At the GAM level, HfCrCN in No. 43 (remark: doubtful: it includes the strain energy of another functional's geometry) shows a ΔE vs. I-4m2 order of -11.92 meV per atom.
According to MS-PBEl, BaMgZnGa2 in C2 (remark: doubtful: it includes the strain energy of another functional's geometry) has a ΔE vs. I-4m2 order of -6.113 meV per atom.
According to SCAN+rVV10, CaAgZnSi2 in C2 (remark: doubtful: it includes the strain energy of another functional's geometry) has a ΔE vs. I-4m2 order of -0.940 meV per atom.
According to DFT-LDA, Sn3GeSi2 in C2221 (remark: doubtful: it includes the strain energy of another functional's geometry) has a ΔE vs. I-4m2 order of -0.440 meV per atom.
At the vdW-DF-C09 level, RuMnLaP₂ in No. 22 (remark: doubtful: it includes the strain energy of another functional's geometry) shows a ΔE vs. I-4m2 order of -22.59 meV per atom.
According to r²SCAN, Sc₄SiPS₂ in No. 66 (remark: doubtful: it includes the strain energy of another functional's geometry) has a ΔE vs. I-4m2 order of 1.879 meV per atom.
At the LAK level, FeRuNaP₂ in No. 22 (ordered, space group F222) (remark: doubtful: it includes the strain energy of another functional's geometry) shows a ΔE vs. I-4m2 order of -11.07 meV per atom.